First-principles data

When the reaction [C2H3O2]* + Ru(acac)3 → acac* + [C2H3O2]Ru(acac)2 (Ru(acac)3 = tris(acetylacetonato)ruthenium) at a full inhibitor layer of acetic acid (bound by AcOH + OH* → C2H3O2* + H2O; 3.4 per nm²) on amorphous SiO2 surface with an OH density of 4.1 nm⁻² (1.45 nm² cell, gas at 10 Pa) is calculated with transition-state theory on optB88-vdW//r²SCAN+rVV10 (remark: not checked against measurements; crowded by its periodic images; from a constrained structure, not a true saddle; one patch of a glass that a learned potential made; the slab has a lower form; with estimated vibrations), the lg(r_net / s⁻¹) per site, competing pathways excluded, T = 150 °C is -18.8, the lg(r_net / s⁻¹) per site, competing pathways excluded, T = 250 °C is -13.4 and the lg(r_net / s⁻¹) per site, competing pathways excluded, T = 350 °C is -11.7.